r²SCAN on r²SCAN+rVV10 geometries predicts that the adsorbed product of the step O-H* + SiH(NMe2)3 → O-SiH(NMe2)2* + HNMe2 on Ge(100)-(2×1) with one OH and one H coadsorbed on each dimer in a non-alternating arrangement along the row (coverage = 0.78/nm2) (remark: the product may have lower forms) has an adsorption-induced vacuum level shift ΔE_vac (relative to the surface without adsorbate) of -0.39 eV. r²SCAN on r²SCAN+rVV10 geometries gives the adsorbed product of the step O-Ga(NMe2)2* + H → O-Ga(NMe2)* + HNMe2 (earlier: Ga(NMe2)3 monomer binds at O-H and loses NMe2 as HNMe2) on α-cristobalite SiO2(101) with 4.9 single silanols per nm² (coverage 0.61 per nm²) (remark: the product may have lower forms) an adsorption-induced vacuum level shift ΔE_vac (relative to the surface without adsorbate) of -0.49 eV.